Q: What does DD-PBE0 on HSE06 geometries give for the In–Sn complex (In_Hf–Sn_Hf) in monoclinic HfO2 (space group P21/c) (charge 0, spin 1/2, about C1 symmetry, nucleus: O with 2 Hf at 2.01 to 2.04 Å and 1 In at 2.20 Å, 2.8 Å from the atom with the most spin) (remark: a lower, rearranged state exists)?
A: The isotropic ¹⁷O hyperfine coupling a is -2.71 MHz, the axial ¹⁷O hyperfine coupling b (A∥ = a + 2b) is -4.83 MHz, the quadrupole coupling eQVzz/h of ¹⁷O is 0.70 MHz and the net spin on the atom (in its Voronoi cell) is 0.025 electrons.

Task: estimate the r²SCAN on HSE06 geometries result for the La–La complex (La_Zr–La_Zr) in monoclinic ZrO2 (charge -1, spin 1/2, about C1 symmetry, nucleus: O with 2 Zr at 2.09 to 2.15 Å and 2 La at 2.39 to 2.40 Å, 2.52 Å from the atom with the most spin) (remark: this charge is never the stable one; in a test radical the isotropic part was over 25% off the all-electron value).
Answer: isotropic ¹⁷O hyperfine coupling a -10.0 MHz and axial ¹⁷O hyperfine coupling b (A∥ = a + 2b) -10.9 MHz

Q: What does HSE06 give for Cr replacing Al in alpha-Al2O3 (charge +2, spin 1/2, about C1 symmetry, nucleus: O with 3 Al at 1.88 to 2.02 Å and 1 Cr at 1.94 Å, 1.94 Å from the atom with the most spin)?
A: The isotropic ¹⁷O hyperfine coupling a is 1.82 MHz, the axial ¹⁷O hyperfine coupling b (A∥ = a + 2b) is 3.41 MHz, the quadrupole coupling eQVzz/h of ¹⁷O is -3.50 MHz, the field-gradient asymmetry η is 0.88, the net spin on the atom (in its Voronoi cell) is -0.007 electrons and the net p spin on the atom (in its PAW sphere) is -0.012 electrons.